DFT results

Task: estimate the r2SCAN meta-GGA result for K2Sr3O4 (space group R-3m).
Answer: E_f -2.3 eV per atom

Q: What does HSE06 hybrid DFT give for lead bismuth oxyiodide (PbBiO2I) (space group I4mm)?
A: The E_f is -1.1 eV per atom.

Task: estimate the r2SCAN+rVV10 result for FeNa5S4 (space group P21/m).
Answer: E_f -1.1 eV per atom

Task: estimate the r2SCAN+rVV10 result for PbB2O3F2 (space group P63cm).
Answer: E_f -2.6 eV per atom

Q: What does r2SCAN meta-GGA give for BaMnGa (space group P4/nmm)?
A: The E_f is -0.3 eV per atom.

Task: estimate the DFT (PBEsol) result for AlCoFeTi (space group F-43m).
Answer: E_f -0.6 eV per atom

Task: estimate the DFT (PBE) result for MoSc2B6 (space group R-3m).
Answer: E_f -0.8 eV per atom

Task: estimate the r2SCAN meta-GGA result for In4PdSr (space group Cmcm).
Answer: E_f -0.6 eV per atom

Q: What does DFT (PBE) give for AlNaGe (space group P4/nmm)?
A: The E_f is -0.2 eV per atom.

Q: What does r2SCAN meta-GGA give for Gd6PdAl2 (space group Immm)?
A: The E_f is -0.4 eV per atom.

Q: What does r2SCAN+rVV10 give for Fe2SrP2 (space group I4/mmm)?
A: The E_f is -0.8 eV per atom.

Task: estimate the r2SCAN+rVV10 result for Si(OH)4 (space group I41/a).
Answer: E_f -1.7 eV per atom
Experiment gives Si(OH)4 (phase not stated) a formation enthalpy of -1481.1 kJ/mol, or -1.7056 eV/atom (298 K).

Q: What does r2SCAN+U+rVV10 give for VTcBr2Cl4 (space group Cm)?
A: The E_f is -1.1 eV per atom.

Task: estimate the r2SCAN meta-GGA result for Nb2ScSi2 (space group I4/mmm).
Answer: E_f -0.6 eV per atom

Task: estimate the r2SCAN+rVV10 result for FeBaS2 (space group C2/c).
Answer: E_f -1.5 eV per atom

Q: What does DFT (PBE) give for Cs2GeP2 (space group Ibam)?
A: The E_f is -0.4 eV per atom.

Q: What does r2SCAN meta-GGA give for GdAl2Si2 (space group P-3m1)?
A: The E_f is -0.4 eV per atom.

Task: estimate the r2SCAN meta-GGA result for LiCuPt6O8 (space group Pmm2) (no spin).
Answer: E_f -0.7 eV per atom

Task: estimate the r2SCAN meta-GGA result for NaGdCl4 (space group P-1).
Answer: E_f -2.4 eV per atom

Task: estimate the r2SCAN meta-GGA result for Al3TlTe5 (space group P21).
Answer: E_f -0.5 eV per atom

Q: What does r2SCAN meta-GGA give for NiThP (space group P63/mmc)?
A: The E_f is -1.3 eV per atom.

Task: estimate the r2SCAN meta-GGA result for Fe2PrP2 (space group I4/mmm).
Answer: E_f -0.9 eV per atom

Q: What does r2SCAN+U give for Li2FeTeO6 (space group P1)?
A: The E_f is -1.6 eV per atom.

Q: What does r2SCAN+D4 give for P4S6I2 (space group P1)?
A: The E_f is -0.1 eV per atom.